Computed values

| Formula | Symmetry | Functional | E_f [eV per atom] |
|---|---|---|---|
| ScCrC2 | Pmmn | r2SCAN meta-GGA | -0.37 |
| ErCr4Al8 | I4/mmm | r2SCAN meta-GGA | -0.30 |
| AgSn3Se4 | Cmmm | r2SCAN+rVV10 | -0.38 |
| Sc3AlO6 | R-3 | r2SCAN meta-GGA | -3.72 |
| Nb6InC4 | Cmcm | r2SCAN meta-GGA | -0.52 |
| Mn3Zn11 | Immm | r2SCAN meta-GGA | -0.03 |
| Cs2BiHgI6 | Fm-3m | r2SCAN+rVV10 | -0.96 |
| SrZn2As2 | P-3m1 | HSE06 hybrid DFT | -0.79 |
| Ac3Fe2O9 | P-3m1 | r2SCAN+U | -2.67 |
| Ta2Te3 | C2/m | vdW-DF-cx | -0.34 |
| Zr2RhCu | Fm-3m | r2SCAN+rVV10 | -0.44 |
| Ca2BiF | P21/c | r2SCAN meta-GGA | -2.25 |